Computed values

clean Rh(111), surface Rh atom (bonded to 9 Rh, and to Mo of the adsorbate; 0.1 Å above the adsorbate-free surface's top heavy atom) beside the adsorbed product of the step MoO2Cl2 → MoO2Cl* + Cl*, coverage 1.01 per nm² / r²SCAN ΔSCF on r²SCAN+rVV10 geometries (remark: its lab check passed, but had no case like this; the product may have lower forms) / Rh 3d5/2 BE (vs. E_F, one-point calibration to experiment): 307.16 eV / binding energy offset of the rhodium 3d5/2 photoemission peak from the substrate's own peak: -0.06 eV / initial-state part of BE(Rh 3d5/2) − BE(substrate Rh 3d5/2): -0.28 eV / final-state contribution to the Rh 3d5/2 core-level shift relative to the substrate peak: 0.22 eV